antimony impurity at the (10-11)[1-210] symmetric tilt boundary in hexagonal close-packed ruthenium, 1 solute atom per 0.66 nm² / r2SCAN meta-GGA (remark: not checked against measurements) / free-surface segregation energy from a substitutional site in bulk Ru (negative if bound) (solute at its most stable site on either fracture surface) -3.35 eV
interfacial S at coincident Ru(0001)/TaN(0001) (WC type, N-terminated), areal solute density 1/1.01 nm⁻², commensurate 16:13 surface cells, θ = 13.9°, ε(TaN) = 2.2%, 2.2% / r2SCAN meta-GGA (remark: not checked against measurements; an idealized interface, with no sites tried inside the TaN; the fracture surfaces are metastable) / free-surface segregation energy from a substitutional site in bulk Ru (negative if bound) (solute on the Ru fracture surface) -4.76 eV
Mn at the coincidence interface of Ru(0001) with TiN(001), one solute atom per 1.01 nm², matched at 16:11 surface cells, rotated by 4.3°, TiN strained by 3.1% and -0.2% / r2SCAN meta-GGA (remark: not checked against measurements; an idealized interface, with no sites tried inside the TiN) / free-surface segregation energy from a substitutional site in bulk Ru (negative if bound) (solute on the Ru fracture surface) -0.68 eV